Calculated properties

At the r2SCAN level, ordered Y$_6$PbAs$_{3.5}$Sb$_{3.5}$ in P$\bar{1}$, no. 2 (close pair) shows a shortest distance between the two Pb atoms of 4.085 Å.
At the HSE06 level, Sn5PbSiO8 in Imm2 (far pair) shows a shortest distance between the two Pb atoms of 7.329 Å.
At the r2SCAN level, Rh$_8$PbGe$_5$Si$_2$ in P1, no. 1 (close pair) shows a shortest distance between the two Pb atoms of 3.145 Å.
At the HSE06 level, Mg5PbGe6O18 in P1 (close pair) shows a shortest distance between the two Pb atoms of 3.257 Å.